We ran DFT-r2SCAN on CuGa2LaPt (space group P4/nmm, #129) and found that its interband part of Im ε(ω) at a photon energy of 0.5 eV is 75, its interband part of Im ε(ω) at a photon energy of 0.75 eV is 46, its interband part of Im ε(ω) at a photon energy of 1 eV is 33, its interband part of Im ε(ω) at a photon energy of 1.25 eV is 28, its interband part of Im ε(ω) at a photon energy of 1.5 eV is 21 and its interband part of Im ε(ω) at a photon energy of 2 eV is 15.
We ran DFT-r2SCAN on BCaNi3Pt (space group P6/mmm, #191) and found that its interband part of Im ε(ω) at a photon energy of 3 eV is 13 and its interband part of Im ε(ω) at a photon energy of 5 eV is 6.2.
We ran DFT-r2SCAN on NiPd2Al3 (space group P4/mmm) and found that its interband part of Im ε(ω) at a photon energy of 3 eV is 11 and its interband part of Im ε(ω) at a photon energy of 5 eV is 6.9.
We ran DFT-r2SCAN on MgPd8 (space group I4/mmm, #139) and found that its interband part of Im ε(ω) at a photon energy of 0.5 eV is 75, its interband part of Im ε(ω) at a photon energy of 0.75 eV is 53, its interband part of Im ε(ω) at a photon energy of 1 eV is 41, its interband part of Im ε(ω) at a photon energy of 1.25 eV is 33, its interband part of Im ε(ω) at a photon energy of 1.5 eV is 27 and its interband part of Im ε(ω) at a photon energy of 2 eV is 18.